At the DD-PBE0 on HSE06 geometries level, Mg on Al's site next to Mg on Al's site in wurtzite AlN in P63mc (charge -1, spin 1/2, about Cs symmetry, nucleus: N with 2 Al at 1.86 Å and 2 Mg at 2.07 to 2.14 Å, with the most spin) shows an isotropic part of the nitrogen-14 hyperfine tensor of 15.1 MHz, an axial part b of the ¹⁴N hyperfine interaction (A∥ = a_iso + 2b) of 33.0 MHz, a ¹⁴N quadrupole coupling constant e²qQ/h of 5.77 MHz and a Voronoi spin population of the atom of 0.708 electrons.
According to HSE06 hybrid DFT, B on N's site next to N on B's site in h-BN in P63/mmc (at the measured lattice, charge +1, spin 1/2, about Cs symmetry, nucleus: N with 3 B at 1.44 to 1.50 Å, 2.65 Å from the atom with the most spin) has an isotropic part of the nitrogen-14 hyperfine tensor of 2.19 MHz, an axial part b of the ¹⁴N hyperfine interaction (A∥ = a_iso + 2b) of 2.55 MHz, a ¹⁴N quadrupole coupling constant e²qQ/h of 0.25 MHz, an asymmetry parameter η of 0.82, a Voronoi spin population of the atom of 0.048 electrons and a s-projected spin magnetization within the atom's PAW sphere of 0.001 electrons.
At the HSE06 hybrid DFT level, Sc_Ga-Fe_Ga in wurtzite gallium mononitride (charge 0, spin 5/2, about C1 symmetry, nucleus: N with 3 Ga at 1.94 to 1.95 Å and 1 Fe at 1.97 Å, 1.97 Å from the atom with the most spin, mean of 2 alike) shows an isotropic part of the nitrogen-14 hyperfine tensor of 4.89 MHz, an axial part b of the ¹⁴N hyperfine interaction (A∥ = a_iso + 2b) of 0.94 MHz, a ¹⁴N quadrupole coupling constant e²qQ/h of -0.76 MHz, an asymmetry parameter η of 0.08, a Voronoi spin population of the atom of 0.159 electrons and a s-projected spin magnetization within the atom's PAW sphere of 0.009 electrons.